First-principles data

| Compound | Space group | System | Method | Remark | Substitution energy [eV] |
|---|---|---|---|---|---|
| tetragonal TiNbCN | #109 | tantalum substitutional on niobium (Ta_Nb), 1 out of 8 | PBEsol | - | -0.11 |
| cubic VZn₇ | #225 | chromium substitutional on vanadium (Cr_V), 1 out of 4 | r2SCAN+rVV10 | doubtful: the cells may be in different spin or electronic states, so their differences needn't come from the stated change | -0.10 |
| rutile-type IrO₂ | - | rhenium substitutional on iridium (Re_Ir), 1 out of 8 | r²SCAN | doubtful | -2.01 |
| TaWSSe3 | P-3m1 | P substituting for Se (site 2 of 3), 1 in 18 | r2SCAN+D3(BJ) | - | 1.45 |